DFT results

| formula | space group | case | theory | result |
|---|---|---|---|---|
| Mo2Se3Te | - | As substituting for Se (site 2 of 3) in a sheet, 1 in 18 | r²SCAN | cell length a 3.377 angstrom; length of lattice vector b 5.834 angstrom; thickness between the outermost atoms 3.544 angstrom; ⟨d⟩ from the doped site to its 3 NNs 2.560 angstrom; relative change in area per atom -0.160 % |
| In3Ga2AlGeSb5 | Fmm2 | far pair | r²SCAN | cell length a 8.795 angstrom; length of lattice vector b 8.810 angstrom; cell length c 38.26 angstrom; shortest Ge–Ge distance 6.863 angstrom |
| cadmium telluride | - | Hf substituting for Cd, 1 out of 16 | r²SCAN | cell length a 6.571 angstrom; ⟨d⟩ from the doped site to its 4 NNs 2.816 angstrom; volume change per atom 0.644 % |
| Al5 Ti1 W2 | P4/mmm | - | r²SCAN | cell length a 3.866 angstrom; cell length c 8.114 angstrom |